Computed values

According to scalar-relativistic PBE0, a free pair of neutral tin and iridium atoms (lowest electronic state found, classical scattering by the repulsive part of the potential, by centre-of-mass energy) (remark: not checked against measurements) has a diffusion cross section at 100 eV of 5.59 Å², a diffusion cross section at 300 eV of 3.70 Å², a diffusion cross section at 1000 eV of 2.13 Å² and a diffusion cross section at 3000 eV of 1.21 Å².